[PBEsol] Zn2CdMgS4 [Amm2]: S-wave velocity of the polycrystalline material = 2.504 km/s, elastic Debye temperature θ_D = 301.9 K
[PET-OMat-S (machine-learned potential)] GaAlTa8Ge2 [P422]: S-wave velocity of the polycrystalline material = 2.605 km/s, elastic Debye temperature θ_D = 335.9 K
[PET-OMAD-S (machine-learned potential)] IrCu3Y4 [Im-3m]: S-wave velocity of the polycrystalline material = 2.241 km/s, elastic Debye temperature θ_D = 275.8 K
[MACE-MPA-0 (machine-learned potential)] Ga2Al2CdZnO8 [C2/m]: S-wave velocity of the polycrystalline material = 3.719 km/s, elastic Debye temperature θ_D = 559.8 K
[PBEsol] BiAuKCs [Ama2]: S-wave velocity of the polycrystalline material = 0.913 km/s, elastic Debye temperature θ_D = 90.19 K
[PBEsol] Sn2Ag4Se3STe2 [P1]: S-wave velocity of the polycrystalline material = 1.473 km/s, elastic Debye temperature θ_D = 163.0 K
[PBEsol] LuNaPoTe [R3m], m/n superlattice, m = 1, n = 1: S-wave velocity of the polycrystalline material = 1.637 km/s, elastic Debye temperature θ_D = 172.4 K
[MACE-MPA-0 (machine-learned potential)] Hf4Au4In3Ga [P-43m]: S-wave velocity of the polycrystalline material = 1.790 km/s, elastic Debye temperature θ_D = 212.6 K